{"formula": "Ga dangling bond with two As and one O back-bond near the Al₂O₃/cation-terminated In₀.₅Ga₀.₅As(001) interface", "case": "0.5 Å into the In0.5Ga0.5As from interface 2, the lower cation-terminated (001) face of In0.5Ga0.5As against Al2O3, total charge 0, reaction: Ga• + HCl → Ga-Cl + H", "xc": "r²SCAN+rVV10", "remark": "one path at one site in one model; the dangling bond's spin starts on another atom; the released atom ends up bonded, not free; the products have a lower arrangement; not checked against measurements", "energy of the final state relative to the neutral dangling bond alone and HCl in the gas [eV]": -1.35}